Simulation summary

formula & system & functional & remark & result \\
\hline
Sn-doped non-polar orthorhombic HfO2 (Pbcn), Sn on 3.12% of cation sites, 3.12% of O sites vacant and uncompensated & no applied stress, one SQS realization with cell contents Hf31SnO62 & r2SCAN+rVV10 & - & volume/cation 36.31 Å³ \\
polar o-Hf0.5Zr0.5O2 co-doped with cation-site Ta (6.25%) and anion-site N (3.12%) & σ = 0, Hf15Zr15Ta2O62N2 SQS (one configuration), homogeneous P reversal through P4_2/nmc & r2SCAN+rVV10 & - & volume per cation site at the transition state 33.53 Å³; calculated bandgap energy (at the transition state) 4.18 eV \\
layered hexagonal (held flat) AlN with Ca on 4.17% of the cation sites and Ta on 2.08% of the cation sites & stress-free, one quasi-random Al45Ca2TaN48 cell & r2SCAN+rVV10 & - & volume/cation 20.04 Å³; unit-cell c/a ratio 1.258 \\
magnesium-doped wurtzite ZnO (50% of cation sites) & ε = +2% (biaxial), (0001) film, Zn24Mg24O48 SQS supercell, collective wurtzite-to-wurtzite inversion via the layered-hexagonal geometry & r2SCAN+rVV10 & - & volume per cation site at the transition state 21.26 Å³; (c/a)_TS 1.351; calculated bandgap energy (at the transition state) 2.59 eV \\
polar orthorhombic Hf0.25Zr0.75O2 (space group 29) with cation-site Ba at 6.25% and compensating O vacancies on 3.12% of the O sublattice & no applied stress, one SQS realization with cell contents Zr23Hf7Ba2O62 & r2SCAN+rVV10 & - & volume/cation 34.36 Å³; mean polar off-site displacement of the anion sublattice from fluorite 0.297 Å \\
gadolinium-doped wurtzite AlN (16.7% of cation sites) & ε = -2% (biaxial), (0001) film, Al40Gd8N48 SQS supercell, collective wurtzite-to-wurtzite inversion via the layered-hexagonal geometry & r2SCAN+rVV10 & 4f levels left out & volume per cation site at the transition state 22.03 Å³; (c/a)_TS 1.608; calculated bandgap energy (at the transition state) 2.93 eV \\
zinc-blende Al0.75Sc0.25N doped with 18.8% Zn on the cation sublattice and compensated by 6.25% vacancies on the N sublattice & no applied stress, one SQS realization with cell contents Al27Sc12Zn9N45 & r2SCAN+rVV10 & - & volume/cation 23.33 Å³ \\
polar orthorhombic (Pca21) ZrO2 with Y on 6.25% of the cation sites and F on 3.12% of the anion sites & stress-free, one quasi-random Zr30Y2O62F2 cell, uniform polarization reversal through the tetragonal structure & r2SCAN+rVV10 & - & volume per cation site at the transition state 34.33 Å³; calculated bandgap energy (at the transition state) 4.66 eV \\